Simulation summary

* Ta₃Se (Pm3̄n): hybrid DFT (HSE06) softest optical mode frequency at q = 0 (negative if unstable) 78.23 cm⁻¹
* WTiC2 (P31m): hybrid DFT (HSE06) softest optical mode frequency at q = 0 (negative if unstable) 114.3 cm⁻¹
* Na₂HfSO₆ (R3̄): hybrid DFT (HSE06) softest optical mode frequency at q = 0 (negative if unstable) 52.22 cm⁻¹
* SnTiTe₄ (P2/m), under an applied pressure of 1.5 GPa: rVV10 softest optical mode frequency at q = 0 (negative if unstable) 46.89 cm⁻¹
* copper metasilicate (Pmma): rVV10 (remark: not the ground state) softest optical mode frequency at q = 0 (negative if unstable) 48.23 cm⁻¹
* Zn3Se2Te (Imm2): hybrid DFT (HSE06) softest optical mode frequency at q = 0 (negative if unstable) 61.41 cm⁻¹
* Mg₆Pd₂Cu (P3̄m1): PET-MAD-S 1.6 (machine-learned potential) softest optical mode frequency at q = 0 (negative if unstable) 38.02 cm⁻¹
* NaLi₂BiBr₆ (R3): WC softest optical mode frequency at q = 0 (negative if unstable) 51.11 cm⁻¹
* TiSn₃S₆Se₂ (R3̄m): DFT-PBEsol softest optical mode frequency at q = 0 (negative if unstable) -35.73 cm⁻¹
* LaCl2Br (R-3m): PET-MAD-S 1.6+D3(BJ) (machine-learned potential) softest optical mode frequency at q = 0 (negative if unstable) 43.25 cm⁻¹
* BaLaCu4 (P6/mmm), on the lattice of BaLaZn4: HSE12s softest optical mode frequency at q = 0 (negative if unstable) 37.01 cm⁻¹
* Ni3C (R-3c), -1.2% biaxial strain in the (0001) plane: DFT (r2SCAN) softest optical mode frequency at q = 0 (negative if unstable) 135.7 cm⁻¹
* Mo₃Cu (Pm3̄n): PET-OMat-S (machine-learned potential) softest optical mode frequency at q = 0 (negative if unstable) -27.97 cm⁻¹
* TaNi₂Ag (P4/mmm): vdW-DF2 softest optical mode frequency at q = 0 (negative if unstable) 79.77 cm⁻¹
* AuMgBi (R3̄m): PET-OMat-S (machine-learned potential) softest optical mode frequency at q = 0 (negative if unstable) 33.00 cm⁻¹
* rock-salt sodium fluoride (Fm3̄m), +1.5% biaxial strain parallel to (111): DFT-PBEsol (remark: doubtful) softest optical mode frequency at q = 0 (negative if unstable) 235.9 cm⁻¹